Simulation summary

Formula & Symmetry & System & Functional & Remark & Result \\
\hline
In₂O₃ in the amorphous state & - & In atom (bonded to 5 O; 3.13 Å from the defect) at interstitial H (charge +1; as a hydroxyl; nearest metals In at 2.7 Å, In at 2.8 Å, In at 3.1 Å, In at 3.2 Å and In at 3.2 Å) & r2SCAN & such values missed their lab check, which had only other elements; a learned potential made the glass; includes a lasting rearrangement of the glass; the sign means little, as η is near 1 & ¹¹⁵In quadrupolar coupling constant C_Q 128 MHz; asymmetry ηQ of the quadrupole coupling tensor 0.94 \\
monoclinic zirconia & P2₁/c & Os-for-Zr substitution (Os_Zr), net spin 2 μB at charge +2 and 3 μB at charge +1 & DD-r2SCAN & a lower electronic state was found; such values missed their lab check & emission FWHM at 0 K for electron capture in charge state +2 0.58 eV \\
clean Ru(0001) & - & reaction [C3H7O]* + Ru(EtCp)2 → EtCp* + [C3H7O]Ru(EtCp) (Ru(EtCp)2 = bis(ethylcyclopentadienyl)ruthenium) at a full inhibitor layer of isopropanol (bound by iPrOH → C3H7O* + ½ H2; 3.8 per nm²), 1.57 nm² cell, gas at 10 Pa & transition-state theory on rev-vdW-DF2//r2SCAN+rVV10 & not checked against measurements; from a constrained structure, not a true saddle; the products lie above the transition state; the separated products may be too high; the top may be a constrained point on the way into the layer; with estimated vibrations & log10 of the net rate per site in s⁻¹ at 150 °C, ignoring competing reactions -20.5; log10 of the net rate per site in s⁻¹ at 250 °C, ignoring competing reactions -16.9; log10 of the net rate per site in s⁻¹ at 350 °C, ignoring competing reactions -14.4 \\
unsupported (001) thin film of brookite-phase TiO₂ with 6 cation layers & - & indexed on a 9.2 × 5.4 × 5.1 Å cell, with 1 NH3 taken up on each face per 50 Å² cell & r2SCAN+rVV10 & not checked against measurements & interlayer relaxation between cation layers 1 and 2 relative to the bulk (numbered from the surface, averaged over both faces) -1.4 %; interlayer relaxation between cation layers 2 and 3 relative to the bulk (numbered from the surface, averaged over both faces) 1.4 %; interlayer relaxation between cation layers 3 and 4 relative to the bulk (numbered from the surface, averaged over both faces) -0.4 % \\
amorphous In-Ga-Zn oxide (In:Ga:Zn = 1:3:6) & - & Zn atom (bonded to 4 O at 1.93 to 2.24 Å), defect-free, quenched sample 1 & HSE06 on r2SCAN geometries & such values missed their lab check; a learned potential made the glass & nuclear quadrupole coupling constant C_Q of ⁶⁷Zn 36.7 MHz \\
NiSi₂ (nickel disilicide) & Fm3̄m & free-standing (111) slab, 0.62 nm thick,, 6 atomic layers, both faces Si-terminated and cut 0.78 Å above the next Ni layer & RPBE on rescaled r2SCAN geometries & this method missed its lab check on elements' work functions & WF 4.50 eV \\
In–P hydrolysis (cluster: In(OH)₂(H₂O)-PH₂, model for: InP, reagent and solvent: water) & - & 1 further explicit water, in pure water, hydrolysis & ωB97M-V/SMD//B3LYP-D4 & this method missed its lab check; includes the metal's uptake of water; the metal may hold too few waters & electronic energy of the reactant complex relative to the isolated reactants -53.8 kJ mol⁻¹; electronic energy of the first transition state relative to the separated reactants (3 H transfers) 62.9 kJ/mol; electronic energy of the intermediate relative to the separated reactants (with the bond whole and no new group other than water on the metal) -3.8 kJ/mol; electronic energy of TS2 (In-P bond cleavage) relative to the separated reactants 10.7 kJ mol⁻¹; electronic energy of the post-reactive complex measured from the reactants at infinite separation 8.0 kJ mol⁻¹ \\
diamond cubic silicon & Fd3̄m & B–C defect pair (B_Si–Cᵢ), charge 0, C2v symmetry, local vibrational mode: the highest of 4, mainly a stretch of C-B & r2SCAN & - & Δω_harm (¹²C→¹³C at defect C) -22.4 cm^-1; ¹¹B→¹⁰B isotope shift of the harmonic frequency for the defect's B atom 28.8 cm^-1 \\
Re impurity at the Sigma 3 (111) symmetric tilt boundary about [11̄0] in bcc Mo & - & one solute atom per 0.69 nm² & r2SCAN & this method missed its lab check & segregation energy at the preferred site with respect to the substitutional position in bulk Mo (negative = exothermic) -0.48 eV \\
dissociative ionization of gas-phase SiH₃Br by electron impact to give SiH₂Br⁺ + H + 2e⁻ & - & - & r2SCAN-D4//ωB97X-D3(BJ) & not checked against measurements & thermodynamic energy threshold E_thr at 0 K 11.60 eV \\
β-Si3N4(0001) with 6.0 OH and 6.0 NH per nm², carrying the product of O-H* + MoF6 → O-MoF5* + HF & - & H2 adsorbed, 1.50 nm² cell, gas at 10 Pa & transition-state theory on r2SCAN+rVV10 & not checked against measurements; the slab has a lower form & log10(θ) at adsorption-desorption equilibrium for the intact molecule, 250 °C, reactions ignored -7.7 \\
SiH(NMe2)3 adsorbed on amorphous SiO2 with 4.1 Si-CH3 per nm² & - & coverage 0.69 per nm², intact & RPBE-D3//r2SCAN+rVV10 & not checked against measurements; one small patch, and a learned potential made the glass & electronic adsorption energy ΔE_ads, exothermic negative -0.71 eV \\
free-standing (101) slab of polar orthorhombic (Pca21) HfO₂ with 8 cation layers & - & polar axis c, with 1 HCl taken up on each face per 36 Å² cell & r2SCAN on r2SCAN+rVV10 geometries & not checked against measurements; includes the effect of the field from its faces' net charge; it may have no barrier to the lower form; only metastable & slab energy in excess of the bulk crystal and free HCl at 0 K, divided by the total area of both surfaces 0.869 J m-2; total energy referenced to the bulk monoclinic (P21/c) crystal and isolated HCl molecules at T = 0 K 308.5 meV per cation; binding energy per adsorbed HCl relative to the pristine film (negative for favorable binding) -2.792 eV \\
bare Cu(100) & - & ordered monolayer of the phosphonic acid C8H19O3P (R-PO(OH)2 → RPO3H* + ½ H2, R = octyl) & BEEF-vdW on rev-vdW-DF2 geometries & this kind of calculation missed its lab check; at one density or more, a proton has passed between the heads, so the equation gives their average form & most stable coverage by energy per molecule (among 3.94, 4.51 and 5.26) 4.51 molecules/nm² \\
H_i near the a-Al₂O₃/a-InGaZn₄O₇ interface & - & 4.5 Å into the amorphous Al2O3 from interface 1, bonded to 1 O at charge +1, bonded to 2 Al at charge -1 & TASK & one site in one model; shallow levels aren't counted & thermodynamically stable charge state for all Fermi levels in the gap of amorphous InGaZn₄O₇ 1 e \\
ZnInGaO4 & R3m & Pt on In's site, ordered model, charge +1 & r2SCAN & - & Pt displacement from the ideal lattice site 0.01 angstrom \\